Simulation summary

We ran PBEsol+DMFT on orthorhombic RuFeNi4 (Pmmm) and found that its largest persistent d-electron local moment in the paramagnet is 2.365 Bohr magnetons and its largest equal-time local magnetic moment of any d shell is 2.656 Bohr magnetons.
We ran PBEsol+DMFT on RuAu2O5 (I4mm) and found that its largest persistent d-electron local moment in the paramagnet is 0.000 Bohr magnetons, its largest equal-time local magnetic moment of any d shell is 1.514 Bohr magnetons and its ratio of the quasiparticle effective mass to the band mass is 1.008.
We ran PBEsol+DMFT on tetragonal RuIn3 (P42/mnm) and found that its largest persistent d-electron local moment in the paramagnet is 0.000 Bohr magnetons and its largest equal-time local magnetic moment of any d shell is 1.446 Bohr magnetons.
We ran PBEsol+DMFT on tetragonal Nb2RuMo (P4/mmm) and found that its largest persistent d-electron local moment in the paramagnet is 0.064 Bohr magnetons, its largest equal-time local magnetic moment of any d shell is 1.716 Bohr magnetons and its ratio of the quasiparticle effective mass to the band mass is 1.119.
When tetragonal MnRh2Sb is calculated with PBEsol+DMFT, the largest persistent d-electron local moment in the paramagnet is 3.749 Bohr magnetons and the largest equal-time local magnetic moment of any d shell is 3.867 Bohr magnetons.
We ran PBEsol+DMFT on orthorhombic TiWMoCo (Imm2) (+1% axial strain in the [010] direction) and found that its largest persistent d-electron local moment in the paramagnet is 0.498 Bohr magnetons, its largest equal-time local magnetic moment of any d shell is 1.731 Bohr magnetons and its ratio of the quasiparticle effective mass to the band mass is 1.447.
We ran PBEsol+DMFT on orthorhombic Pt3Ni3Zn2 (Pmmm) and found that its largest persistent d-electron local moment in the paramagnet is 0.367 Bohr magnetons, its largest equal-time local magnetic moment of any d shell is 1.027 Bohr magnetons and its ratio of the quasiparticle effective mass to the band mass is 1.985.
When orthorhombic Mn3Co2PtNi2 (Fmm2) (-2.4% isotropic strain within the (001) plane) is calculated with PBEsol+DMFT, the largest persistent d-electron local moment in the paramagnet is 3.080 Bohr magnetons and the largest equal-time local magnetic moment of any d shell is 3.355 Bohr magnetons.
When orthorhombic WIr2Co (Ama2) is calculated with PBEsol+DMFT, the largest persistent d-electron local moment in the paramagnet is 0.311 Bohr magnetons, the largest equal-time local magnetic moment of any d shell is 1.497 Bohr magnetons and the ratio of the quasiparticle effective mass to the band mass is 1.318.
We ran PBEsol+DMFT on orthorhombic CrAs2 (Cmc21) and found that its largest persistent d-electron local moment in the paramagnet is 0.486 Bohr magnetons, its largest equal-time local magnetic moment of any d shell is 2.028 Bohr magnetons and its ratio of the quasiparticle effective mass to the band mass is 1.536.
We ran PBEsol+DMFT on orthorhombic Ti2ZnO (Cmcm) and found that its largest persistent d-electron local moment in the paramagnet is 0.272 Bohr magnetons, its largest equal-time local magnetic moment of any d shell is 1.689 Bohr magnetons and its ratio of the quasiparticle effective mass to the band mass is 1.302.
When triclinic Cr4Al11 (P-1) is calculated with PBEsol+DMFT, the largest persistent d-electron local moment in the paramagnet is 1.703 Bohr magnetons and the largest equal-time local magnetic moment of any d shell is 2.557 Bohr magnetons.
When Fe2Mn3Pt2Ni (Pmm2) is calculated with PBEsol+DMFT, the largest persistent d-electron local moment in the paramagnet is 3.720 Bohr magnetons and the largest equal-time local magnetic moment of any d shell is 3.856 Bohr magnetons.
When cubic Mn2FeAs (F-43m) (+3% isotropic strain within the (110) plane) is calculated with PBEsol+DMFT, the largest persistent d-electron local moment in the paramagnet is 2.851 Bohr magnetons and the largest equal-time local magnetic moment of any d shell is 3.141 Bohr magnetons.
We ran PBEsol+DMFT on tetragonal YRu2AsP (I4mm) and found that its largest persistent d-electron local moment in the paramagnet is 0.048 Bohr magnetons, its largest equal-time local magnetic moment of any d shell is 1.440 Bohr magnetons and its ratio of the quasiparticle effective mass to the band mass is 1.077.
When monoclinic Cr3Hf2Ta3C8 (P2/m) is calculated with PBEsol+DMFT, the largest persistent d-electron local moment in the paramagnet is 1.354 Bohr magnetons and the largest equal-time local magnetic moment of any d shell is 2.255 Bohr magnetons.